Calculated properties

According to DFT-PBEsol, the Si impurity on the (110) surface of cubic wolfram (Im-3m, no. 229) (surface: vicinal (5 4 -1), unreconstructed, step direction: [1-11], terrace width: 11.6 Å, line density: 1 Si per 8.2 Å of step, site: step edge, substituting W) (remark: converged only to about 0.04 eV) has a change in work function (Φ − Φ_clean) of -0.02 eV.